DFT results

When WSnS2Te2 (space group Cm, no. 8) is calculated with rev-vdW-DF2, the D(E) averaged from about 0.4 eV below to about 0.4 eV above E_F is 0.424 states/eV per atom.
We ran HISS on the RbBiF6 (11-20) surface (space group R-3, no. 148) (15.7-Å-thick slab) and found that its E_vac − E_VBM is 12.35 eV.
We ran PBEsol on a film with its surfaces parallel to the (10-10) planes of Y3PdAl3Si2 (film thickness ~12 Å, plane indexed on the ordered lattice, La replacing the outermost Y atoms) and found that its calculated energy band gap is 0.00 eV.
We ran LDA on S at the Se position (SSe) (site 4 of 7) in Pb6Sn2Se7Te (space group Pm, no. 6) (site fraction 1/14) (remark: doubtful: it includes the strain energy of another functional's geometry) and found that its substitution energy is -0.04 eV.
When NbPdSi (space group Pnma) is calculated with PET-OMAD-S (machine-learned potential), the enthalpy of formation is -0.77 eV per atom.
When a film with its surfaces parallel to the (11-20) planes of PtFeO2 (film thickness ~8 Å, plane indexed on the ordered lattice) is calculated with PBEsol, the D(E) averaged from about 0.2 eV below to about 0.2 eV above E_F is 0.795 states/eV per atom, the spin polarisation in the vicinity of the Fermi level is -24.91 % and the max. atomic spin moment m_s is 2.792 μB.
We ran PBEsol+DMFT on the TiIrZnGa (110) surface (space group F-43m, no. 216) (6.5-Å-thick slab) and found that its maximum dynamically screened moment of a d shell in the paramagnetic state is 0.278 μB, its maximum instantaneous local moment of a d shell is 1.654 μB and its ratio of the quasiparticle effective mass to the band mass is 1.148.
We ran HSE06 on a neutral O vacancy defect (VO) (next to 2 Mg) in MgAc2O4 (space group I4/mmm, no. 139) (vs. pure elements, 35 atoms/cell) (remark: doubtful: it includes the strain energy of another functional's geometry) and found that its E_form is 6.37 eV.
We ran r2SCAN on Se at the C position (SeC) in 211 MAX phase Nb2AlC (site fraction 1/8) and found that its D(E) averaged from about 0.4 eV below to about 0.4 eV above E_F is 0.393 states/eV per atom.
We ran HSE12 on the In2AlAs3 (100) surface (space group C2, no. 5) (18.9-Å-thick slab) and found that its calculated energy band gap is 1.70 eV.
When a neutral Se-on-Pb antisite (site 2 of 2) in MgPb2Sn2Se5 (space group Imm2) (30-atom cell, from the pure elements) is calculated with PBEsol, the E_form is 1.96 eV.
We ran r2SCAN on Al at the Ge position (AlGe) in Ca3PdGa3Ge2 (space group P31m, no. 157) (site fraction 1/6) and found that its D(E) averaged from about 0.4 eV below to about 0.4 eV above E_F is 0.360 states/eV per atom.